DFT results

formula  space group  case  theory  N(E) within ~0.4 eV of E_F [states/eV per atom]
hexagonal trinickel nitride  -  substitutional C on the N site, 1/6 substitution  r2SCAN  0.675
Hf1 Pt1 Si1  P2₁/m, #11  neutral Pt interstitial, simulation box of 36 atoms  rev-vdW-DF2  0.348
4Hc-tantalum(IV) selenide  -  substitutional Sn on the Ta site (site 1 of 2), 1/12 substitution  r2SCAN+D3(BJ)  0.608
Al1 Pt3  Pm-3m, #221  substitutional Sn on the Pt site, 1/24 substitution  AM05  0.448